We ran TPSS on a Ge substitutional on Au (Ge_Au) in NbAu2 [P6/mmm] (1 in 18) (remark: doubtful: it includes the strain energy of another functional's geometry) and found that its substitution energy is 0.70 eV.

When a Lu substitutional on Ti (Lu_Ti) in tetragonal lead titanium oxide (1 in 8) is calculated with r2SCAN+rVV10, the substitution energy is 1.63 eV.

When As substituting for Se (site 1 of 2) in AuBiOSe [P21] (1 in 8) is calculated with DFT-HSE06 (remark: doubtful: it includes the strain energy of another functional's geometry), the substitution energy is 1.33 eV.

We ran MS-B86bl on a Ga substitutional on Be (Ga_Be) in Be2Hf [P6/mmm] (1 in 24) and found that its substitution energy is -0.87 eV.

When a Sb substitutional on Bi (Sb_Bi) in SrCuBi [P-6m2] (1 in 8) is calculated with optB88-vdW (remark: doubtful: it includes the strain energy of another functional's geometry), the substitution energy is -0.53 eV.

We ran DFT-HSE06 on a Na substitutional on Ti (Na_Ti) in rhombohedral barium titanium oxide (1 in 7) (remark: doubtful: it includes the strain energy of another functional's geometry) and found that its substitution energy is 11.95 eV.

We ran DFT (LDA) on a P substitutional on O (P_O) (3-fold site) in Bi12SnO20 [I23] (1 in 20) (remark: doubtful: it includes the strain energy of another functional's geometry) and found that its substitution energy is 4.94 eV.

When an O substitutional on N (O_N) (site 2 of 3) in ordered In0.4Ga0.6N [I-4m2] (1 in 25) is calculated with DFT-PBEsol, the substitution energy is -1.90 eV.

When a Zn substitutional on Co (Zn_Co) (6-fold site) in Co2Al5 [P63/mmc] (1 in 8) is calculated with vdW-DF-C09 (remark: doubtful: it includes the strain energy of another functional's geometry), the substitution energy is 2.63 eV.

We ran DFT-r2SCAN on a Si substitutional on Ge (Si_Ge) (site 1 of 3) in La2Pt3HfGe4 [C222] (1 in 12) and found that its substitution energy is -0.41 eV.

We ran DFT-HSE06 on bromine at the arsenic position in WZ GaAs (1 out of 24) (remark: doubtful: it includes the strain energy of another functional's geometry) and found that its substitution energy is 2.60 eV.

When an Ag substitutional on In (Ag_In) in Pd7In [Fm-3m] (1 in 4) is calculated with DFT-PBEsol, the substitution energy is 1.82 eV.